First-principles data

1. Zr3CuAl3Si2 (10-10) [No. 189], film thickness 11.6 Å: DFT-HSE06 (remark: doubtful: it includes the strain energy of another functional's geometry) E_surf 1.9 J/m2
2. TlSe-type KInS2 (100), film thickness 15.4 Å: r2SCAN+SOC E_surf 0.3 J/m2
3. SrRh2Zn (10-10) [No. 166], film thickness 7.6 Å: PET-MAD-S 1.6 (machine-learned potential) E_surf 1.5 J/m2
4. Hf3Cu (110) [No. 123], film thickness 4.4 Å: rev-vdW-DF2 (remark: doubtful: it includes the strain energy of another functional's geometry) E_surf 1.9 J/m2
5. AgSnBi (11-20) [No. 166], film thickness 6.7 Å: DFT-PBEsol E_surf 0.5 J/m2
6. Zr2TiVN4 [R3m], (11-20) surface, 4.6 Å film: DFT-HSE06 (remark: doubtful: it includes the strain energy of another functional's geometry) E_surf 2.6 J/m2
7. Mg4Au3In (10-10) [No. 166], film thickness 5.4 Å: PET-OMat-S (machine-learned potential) (remark: doubtful: the cells may differ in a second way, such as a distortion that only some of them made, so their differences needn't come from the stated change) E_surf 0.7 J/m2
8. Sr2MgZn [R3m], (11-20) surface, 7.1 Å film: DFT-PBEsol E_surf 0.5 J/m2
9. BaCuBSe3 (100) [No. 12], film thickness 10.3 Å: rev-vdW-DF2 (remark: doubtful: it includes the strain energy of another functional's geometry) E_surf 0.5 J/m2
10. Rb2LiIrH6 (11-20) [No. 164], film thickness 11.8 Å: DFT-HSE06 E_surf 0.3 J/m2
11. InAl3N4 [R3m], (11-20) surface, 6.4 Å film: DFT (LDA) (remark: doubtful: it includes the strain energy of another functional's geometry) E_surf 2.0 J/m2
12. Ti3MnPd4 (110) [No. 123], film thickness 10.9 Å: DFT-r2SCAN (remark: doubtful) E_surf 1.6 J/m2